gas-phase H⁺ formation via e⁻ + RuH → Ru + H⁺ + 2e⁻ by ωB97M-V//ωB97X-D3(BJ) (remark: not checked against measurements; an atom's spin-orbit lowering may be too small) → minimum energy thermochemically required for the reaction at 0 K 16.19 eV
gas-phase dissociative ionization e⁻ + PhNO2 → C6H4NO2 (SMILES O=[N+]([O-])c1[c]cccc1) + H⁺ + 2 e⁻, parent molecule: nitrobenzene by B2GP-PLYP-D3(BJ)//ωB97X-D3(BJ) (remark: this method's mean absolute error is over its lab check's limit) → minimum energy thermochemically required for the reaction at 0 K 18.48 eV
electron-impact fragmentation of Ru(O)H2 gas into a rearranged RuH2⁺ cation and the atomic anion O⁻ by r2SCAN-D4//ωB97X-D3(BJ) (remark: not checked against measurements) → minimum energy thermochemically required for the reaction at 0 K 11.70 eV
gas-phase dissociative electron attachment e⁻ + MoOCl(OiPr) → MoCl(OiPr)⁻ + O by PBE0-D3(BJ)//ωB97X-D3(BJ) (remark: not checked against measurements) → minimum energy thermochemically required for the reaction at 0 K 5.06 eV
gas-phase ion-pair formation e⁻ + ZnCpCl → ZnCp⁺ + Cl⁻ + e⁻ by ωB97M-V//ωB97X-D3(BJ) (remark: not checked against measurements) → minimum energy thermochemically required for the reaction at 0 K 8.28 eV
dissociative attachment process e + CF2ClI → I⁻ + CF2Cl in the gas phase by B2GP-PLYP-D3(BJ)//ωB97X-D3(BJ) (remark: not checked against measurements) → minimum energy thermochemically required for the reaction at 0 K -0.92 eV
electron-attachment-induced O2CH loss from gas-phase Mo(O2CH)2 giving Mo(O2CH)⁻ by r2SCAN-D4//ωB97X-D3(BJ) (remark: not checked against measurements; a ground state's spin is unsure) → minimum energy thermochemically required for the reaction at 0 K 4.06 eV
dissociative attachment process e + RuOF4 → O⁻ + RuF4 in the gas phase by r2SCAN-D4//ωB97X-D3(BJ) (remark: not checked against measurements) → minimum energy thermochemically required for the reaction at 0 K 2.30 eV
gas-phase dissociative ionization e⁻ + PtCp(OH) → Pt(OH) + Cp⁺ + 2 e⁻ by PBE0-D3(BJ)//ωB97X-D3(BJ) (remark: not checked against measurements) → minimum energy thermochemically required for the reaction at 0 K 11.63 eV
gas-phase electron-impact dissociative ionization TeHBr + e⁻ → H⁺ + TeBr + 2e⁻ by PBE0-D3(BJ)//ωB97X-D3(BJ) (remark: not checked against measurements) → minimum energy thermochemically required for the reaction at 0 K 16.11 eV
electron-induced dipolar dissociation of gaseous BClI2 into Cl⁻ and BI2⁺ by r2SCAN-D4//ωB97X-D3(BJ) (remark: not checked against measurements) → minimum energy thermochemically required for the reaction at 0 K 8.14 eV
the gas-phase dissociative electron attachment e⁻ + BiPh2 → BiPh⁻ + Ph by PBE0-D3(BJ)//ωB97X-D3(BJ) (remark: not checked against measurements) → minimum energy thermochemically required for the reaction at 0 K 0.92 eV
dissociative attachment process e + Te(CF3)Cl → Cl⁻ + Te(CF3) in the gas phase by r2SCAN-D4//ωB97X-D3(BJ) (remark: not checked against measurements) → minimum energy thermochemically required for the reaction at 0 K -0.99 eV
dissociative electron ionisation of an isolated RuF2Cl2 molecule into RuFCl2⁺, atomic fluorine and 2 outgoing electrons by r2SCAN-D4//ωB97X-D3(BJ) (remark: not checked against measurements; a ground state's spin is unsure) → minimum energy thermochemically required for the reaction at 0 K 12.98 eV
gas-phase dissociative electron attachment e⁻ + Rh(Me-amd)(CO) → Rh(CO)⁻ + Me-amd, Me-amd: N,N'-dimethylacetamidinato by r2SCAN-D4//ωB97X-D3(BJ) (remark: not checked against measurements) → minimum energy thermochemically required for the reaction at 0 K 1.84 eV
reaction BH2F(g) + e⁻ → BH2⁻(g) + F(g) by ωB97M-V//ωB97X-D3(BJ) (remark: not checked against measurements; a ground state's spin is unsure) → minimum energy thermochemically required for the reaction at 0 K 7.04 eV
the gas-phase dissociative ionization e⁻ + InBr3(NCMe) → InBr3⁺ + MeCN + 2 e⁻, NCMe: acetonitrile by ωB97M-V//ωB97X-D3(BJ) (remark: not checked against measurements) → minimum energy thermochemically required for the reaction at 0 K 11.04 eV
dissociative electron ionisation of an isolated ZrCl4(OH2) molecule into ZrCl3(OH2)⁺, atomic chlorine and 2 outgoing electrons by PBE0-D3(BJ)//ωB97X-D3(BJ) (remark: not checked against measurements) → minimum energy thermochemically required for the reaction at 0 K 11.11 eV
ion-pair process e⁻ + CoF(CO)2 → [CoF(CO)]⁻ + [CO]⁺ + e⁻ (gas phase) by CCSD(T)//ωB97X-D3(BJ) (remark: not checked against measurements) → minimum energy thermochemically required for the reaction at 0 K 13.12 eV
the gas-phase dissociative electron attachment e⁻ + BH2(NEtMe) → BH2 + NEtMe⁻ by PBE0-D3(BJ)//ωB97X-D3(BJ) (remark: not checked against measurements) → minimum energy thermochemically required for the reaction at 0 K 4.98 eV
gas-phase dissociative ionization e⁻ + InH2Me → InH2 + CH3⁺ + 2 e⁻ by B2GP-PLYP-D3(BJ)//ωB97X-D3(BJ) (remark: not checked against measurements) → minimum energy thermochemically required for the reaction at 0 K 12.46 eV
gas-phase electron-impact dissociative ionization BeCl2 + e⁻ → Cl⁺ + BeCl + 2e⁻ by CCSD(T)//ωB97X-D3(BJ) (remark: not checked against measurements) → minimum energy thermochemically required for the reaction at 0 K 18.47 eV
gas-phase electron-impact dissociative ionization GeClBr + e⁻ → Cl⁺ + GeBr + 2e⁻ by CCSD(T)//ωB97X-D3(BJ) (remark: not checked against measurements) → minimum energy thermochemically required for the reaction at 0 K 16.87 eV
the gas-phase dissociative ionization e⁻ + Co(CO)(NO)(CNMe) → Co(CO)(CNMe) + NO⁺ + 2 e⁻, CNMe: methyl isocyanide by B2GP-PLYP-D3(BJ)//ωB97X-D3(BJ) (remark: not checked against measurements; the double hybrid and the other functionals disagree; spin-contaminated) → minimum energy thermochemically required for the reaction at 0 K 9.95 eV
the gas-phase dissociative electron attachment e⁻ + W(OH)4 → W(OH)3⁻ + OH by ωB97M-V//ωB97X-D3(BJ) (remark: not checked against measurements) → minimum energy thermochemically required for the reaction at 0 K 3.61 eV
ionizing electron–Rh(CO)(PH3) collision in the gas phase that yields the Rh(PH3) cation, a neutral CO fragment and 2 free electrons by CCSD(T)//ωB97X-D3(BJ) (remark: not checked against measurements) → minimum energy thermochemically required for the reaction at 0 K 8.68 eV
gas-phase dissociative electron attachment e⁻ + AlMe(OMe)2 → AlMe(OMe) + OCH3⁻ by PBE0-D3(BJ)//ωB97X-D3(BJ) (remark: not checked against measurements) → minimum energy thermochemically required for the reaction at 0 K 3.25 eV
the gas-phase dissociative electron attachment e⁻ + c-C6H12 → C6H11 (SMILES [CH]1CCCCC1) + H⁻, parent molecule: cyclohexane by ωB97M-V//ωB97X-D3(BJ) (remark: not checked against measurements) → minimum energy thermochemically required for the reaction at 0 K 3.41 eV
gas-phase dissociative electron attachment e⁻ + Si(tBu)F2 → Si(tBu)F + F⁻ by PBE0-D3(BJ)//ωB97X-D3(BJ) (remark: not checked against measurements) → minimum energy thermochemically required for the reaction at 0 K 2.04 eV
electron-induced dipolar dissociation of gaseous SrH2 into H⁻ and SrH⁺ by PBE0-D3(BJ)//ωB97X-D3(BJ) (remark: not checked against measurements) → minimum energy thermochemically required for the reaction at 0 K 6.98 eV
gas-phase ion-pair formation e⁻ + GeMeBr2 → GeMeBr⁺ + Br⁻ + e⁻ by PBE0-D3(BJ)//ωB97X-D3(BJ) (remark: not checked against measurements) → minimum energy thermochemically required for the reaction at 0 K 7.48 eV
the gas-phase dissociative ionization e⁻ + ZnH(SMe) → ZnH⁺ + SMe + 2 e⁻ by B2GP-PLYP-D3(BJ)//ωB97X-D3(BJ) (remark: not checked against measurements) → minimum energy thermochemically required for the reaction at 0 K 11.19 eV